DFT results

Q: What does r²SCAN give for trigonal BiZrRuO$_{6}$ [P312]?
A: The heat of formation is -1.99 eV/atom.

Q: What does r²SCAN give for Fe6CoSi [R-3m]?
A: The heat of formation is -0.16 eV/atom.